First-principles data

Q: What does DFT-PBEsol give for the (110) surface of ScCuSSe (C2/m) (10.7 Å film)?
A: The EA is 4.21 eV.

Q: What does optB88-vdW give for a nanosheet of ScLuS2Br2 (Pmm2) (2 monolayers) (remark: doubtful)?
A: The EA is 4.59 eV.

Task: estimate the r²SCAN+rVV10 result for RhLiRb2Br6(10-10) (P-3m1) (thickness t = 18.9 Å).
Answer: EA 3.83 eV

Q: What does MGGAC give for a (101)-cut slab of LaOBr (approximately 14 Å thick)?
A: The EA is 0.50 eV.

Q: What does HSEsol give for a nanosheet of SnSSe (P2/m) (1L nanosheet)?
A: The EA is 5.05 eV.

Q: What does DFT-PBEsol give for a (010)-cut slab of Ge9C (approximately 8 Å thick)?
A: The EA is 4.52 eV.

Task: estimate the HISS result for TiZnBaSe4(100) (P4/nbm) (thickness t = 4.1 Å).
Answer: EA 3.13 eV

Task: estimate the r²SCAN+rVV10 result for scheelite-type MoCaO4(001) (thickness t = 11.3 Å).
Answer: EA 4.02 eV

Q: What does hybrid DFT (HSE06) give for the (11-20) surface of In4AlAs3Sb2 (R3m) (8.7 Å film)?
A: The EA is 3.71 eV.

Q: What does r²SCAN+rVV10 give for ZnCdMgTe3(010) (Imm2) (thickness t = 6.7 Å)?
A: The EA is 3.45 eV.

Q: What does DFT (LDA) give for MgCN2(010) (Pnma) (thickness t = 8.1 Å)?
A: The EA is 2.16 eV.

Task: estimate the HSE06+D3(BJ) result for a nanosheet of Ge3As2P (C2/m) (2 monolayers).
Answer: EA 3.74 eV

Q: What does HISS give for a nanosheet of AlInSe3 (remark: doubtful)?
A: The EA is 4.83 eV.

Q: What does DFT (LDA) give for ilmenite-type MnNaCl3(10-11) (thickness t = 10.8 Å)?
A: The EA is 3.67 eV.

Q: What does BEEF-vdW give for the (001) surface of MgFeF4 (C2/c) (3.6 Å film)?
A: The EA is 5.06 eV.

Task: estimate the DFT (LDA) result for a nanosheet of CdAg2P2S6 (C2/c) (2 monolayers).
Answer: EA 4.56 eV

Task: estimate the DFT (r2SCAN) result for Au replacing Cu in a sheet of CrCu2S4 (1/8 substitution).
Answer: EA 5.16 eV

Task: estimate the DFT (r2SCAN) result for a (10-11)-cut slab of HfRb2Cl6 (film thickness ~12 Å, {111}-oriented with respect to the parent cubic axes).
Answer: EA 2.54 eV

Task: estimate the hybrid DFT (HSE06) result for m-ZrO2(110) (thickness t = 3.6 Å).
Answer: EA 2.08 eV
In the lab, ZrO2 (phase not stated) shows an electron affinity of 2.07 eV.

Task: estimate the DFT (LDA) result for the (110) surface of zinc-blende CdSe (F-43m) (4.3 Å film).
Answer: EA 3.90 eV
In the lab, CdSe (P63mc) shows an electron affinity of 4.95 eV (approximate value).

Task: estimate the DFT (r2SCAN) result for a nanosheet of SnSe.
Answer: EA 3.27 eV

Task: estimate the hybrid DFT (HSE06) result for VNbO5(010) (P2_1/m) (thickness t = 3.7 Å).
Answer: EA 4.20 eV

Task: estimate the DFT (LDA) result for the (111) surface of Mg8SiSn3 (Pm-3m) (11.5 Å film).
Answer: EA 3.30 eV

Q: What does DFT (r2SCAN) give for Pb5S3SeTe(100) (Imm2) (thickness t = 4.3 Å)?
A: The EA is 3.16 eV.